{"formula": "Ca2AuZn3", "sg": "R-3m", "xc": "DFT (PBEsol)", "elastic modulus C33 [GPa]": 111.8, "elastic modulus C44 [GPa]": 31.18, "free-carrier plasma energy averaged over all directions [eV]": 5.987, "intraband plasma energy for polarisation parallel to the basal plane [eV]": 6.070, "bare c-axis plasma frequency ωp,c [eV]": 5.816, "product of resistivity and electron mean free path, averaged over directions [10⁻¹⁶ Ω m²]": 10.73}
{"formula": "monoclinic Bi2 S2 Te1", "sg": "No. 12", "case": "ε_[100] = -0.75%, uniaxial", "xc": "HSE06+D3(BJ)", "lowest zone-center optical phonon frequency (negative if imaginary) [1/cm]": 48.21}
{"formula": "trigonal C3 Nb4 Ta2", "sg": "No. 156", "xc": "r2SCAN meta-GGA", "unit-cell parameter a [Å]": 3.125, "cell length c [Å]": 14.91, "mass per unit volume [g/cc]": 10.13, "mean nearest-neighbour (NN) spacing [Å]": 2.192}
{"formula": "monoclinic ordered TiMo0.5W0.5STe3", "sg": "No. 8", "xc": "rVV10", "average volume per atom [A^3/atom]": 25}
{"formula": "monoclinic ordered Al0.5In0.5P0.25As0.75", "sg": "No. 12", "case": "+3.6% (001) biaxial strain", "xc": "DFT-LDA", "mean density of states in a window of roughly ±0.2 eV centred on EF [states/eV per atom]": 0.418}
{"formula": "InGa3N4", "sg": "P-4m2", "xc": "PET-MAD-S 1.6 (machine-learned potential)", "average volume per atom [A^3/atom]": 12}
{"formula": "trigonal Au3 Rb1 S2", "sg": "No. 164", "xc": "DFT (PBEsol)", "remark": "doubtful: two programs disagree under PBEsol", "electron band mass [m_e]": 0.38}
{"formula": "Mg3RhCu2", "sg": "P-3m1", "xc": "PET-OMat-S (machine-learned potential)", "remark": "without LO-TO splitting", "highest Γ-point phonon frequency [1/cm]": 289}
{"formula": "orthorhombic ordered InP0.75Sb0.25", "sg": "No. 38", "case": "+0.75% (100) biaxial strain", "xc": "DFT-LDA", "strain-induced change in total energy [meV per atom]": 1.155, "mean biaxial stress (tension positive) [GPa]": 0.904}
{"formula": "trigonal C1 V2", "sg": "No. 164", "case": "+3.6% [0001]/[1-100] shear strain", "xc": "DFT (PBEsol)", "remark": "without LO-TO splitting", "highest Γ-point phonon frequency [1/cm]": 711}
{"formula": "CaYAuTe3", "sg": "Cmcm", "xc": "r2SCAN meta-GGA", "enthalpy of formation [eV atom⁻¹]": -1.3}
{"formula": "Mg2HgO3", "sg": "P4/nmm", "xc": "PET-OMat-S (machine-learned potential)", "average volume per atom [A^3/atom]": 12}
{"formula": "gamma-InSe", "sg": "R3m", "case": "+1.2% biaxial strain in the (0001) plane", "xc": "r2SCAN+D3(BJ)", "(0001) out-of-plane strain [%]": -0.909}
{"formula": "Ca6S5Se", "sg": "C2/m", "case": "-2% uniaxial strain along [100]", "xc": "DFT (PBEsol)", "low-frequency dielectric constant": 12}
{"formula": "orthorhombic Bi2 La3 Te1", "sg": "No. 71", "xc": "PET-OMAD-S (machine-learned potential)", "average volume per atom [A^3/atom]": 35}
{"formula": "orthorhombic Al1 Sc2 Zn1", "sg": "No. 51", "xc": "BEEF-vdW", "enthalpy of formation [eV atom⁻¹]": -0.4}
{"formula": "tetragonal ordered ZnGe0.5Si0.5N2", "sg": "No. 121", "case": "ε_[001] = -2%, uniaxial", "xc": "r2SCAN meta-GGA", "strain-induced change in total energy [meV per atom]": 2.805, "σ (uniaxial, tension positive) [GPa]": -4.045}
{"formula": "orthorhombic Cs1 In2", "sg": "No. 74", "xc": "optPBE-vdW", "enthalpy of formation [eV atom⁻¹]": -0.2}
{"formula": "tetragonal Ag1 Au4 Ba2 Bi3", "sg": "No. 115", "xc": "mBEEF", "remark": "doubtful: it includes the strain energy of another functional's geometry", "enthalpy of formation [eV atom⁻¹]": -0.6}
{"formula": "rhombohedral ordered Si0.5Ge0.5", "sg": "No. 166", "xc": "PET-OMat-S (machine-learned potential)", "lowest zone-center optical phonon frequency (negative if imaginary) [1/cm]": 53.35}
{"formula": "monoclinic Li2 S3 Si1", "sg": "No. 9", "xc": "DFT (PBEsol)", "bulk modulus B0 [GPa]": 38}
{"formula": "tetragonal Ag3 Te2", "sg": "No. 99", "xc": "r2SCAN meta-GGA", "ρph(300 K) in the ab plane [μΩ cm]": 35.48, "phonon contribution to the c-axis resistivity at room temperature [μΩ cm]": 53.26, "e-ph coupling constant": 0.308, "300 K electron mean free path [nm]": 6.297}
{"formula": "tetragonal Br5 Cl1 Cs2 Li4", "sg": "No. 121", "case": "at p = 1 GPa", "xc": "HSE06 hybrid DFT", "computed Eg^dir [eV]": 6.013}
{"formula": "rhombohedral Ac1 Br1 Ge1 Mg1", "sg": "No. 166", "xc": "vdW-DF2", "lowest zone-center optical phonon frequency (negative if imaginary) [1/cm]": 31.70}